First-principles data

Compound & Space group & Case & Method & Remark & ¹⁷⁷Hf Fermi contact hyperfine interaction [MHz] & ¹⁷⁷Hf dipolar HFC A$_{dip}$ (A∥ = A$_{iso}$ + 2A_dip) [MHz] \\
\hline
monoclinic HfO$_2$ & No. 14 & tungsten–strontium defect pair (W$_{Hf}$–Sr$_{Hf}$), charge +1, spin 1/2, about C1 symmetry, nucleus: Hf with 7 O at 1.97 to 2.56 Å, 2.08 Å from the atom with the most spin & hybrid DFT (HSE06) & this charge is never the stable one; the isotropic part lacks core polarization & -25.9 & -0.90 \\
ordered Hf$_{0.5}$Zr$_{0.5}$O$_2$ & No. 7 & hydrogen–lanthanum defect pair (H$_{i}$–La$_{Zr}$), polar orthorhombic phase, Hf and Zr in alternate (001) planes, charge -1, spin 1/2, about C1 symmetry, nucleus: Hf with 7 O at 2.06 to 2.23 Å, 3.37 Å from the atom with the most spin & PBEsol on HSE06 geometries & hardly checked against measurements for such a metal; this charge is never the stable one; the isotropic part lacks core polarization & 21.4 & -1.04 \\